cristobalite-type NOP (I2_12_12_1, #24), (010)-plane biaxial strain: -3%, cell clamped out of plane by LDA → computed minimum direct energy gap 5.458 eV
KNa2OPS3 (Cm, #8) by SOGGA → m_e* 0.36 m_0
CsKO2 (C2/c) by PBEsol → directionally averaged hole effective mass (harmonic mean) 3.423 m_0, Hill-averaged shear modulus G_H 9.40 GPa, polycrystalline Young's modulus (Hill) 25.34 GPa, Poisson's ratio (Hill) 0.348, longitudinal wave velocity of the polycrystalline aggregate 3.246 km s⁻¹, S-wave velocity of the polycrystalline material 1.567 km s⁻¹
A15 PtTi3, sheared by +1.5% between the [001] and [110] axes by EAM (force field) → strain energy 0.159 meV/atom, shear stress τ 0.198 GPa